Simulation summary

compound, symmetry, functional, result
GeSnO4, Cc, SevenNet-l3i5 (machine-learned potential), V/N 19.7 Å³/atom
WRu, Cmmm, PBEsol+DMFT, maximum dynamically screened moment of a d shell in the paramagnetic state 0.016 Bohr magnetons; largest instantaneous d-shell magnetic moment 1.510 Bohr magnetons; mass enhancement m*/m 1.056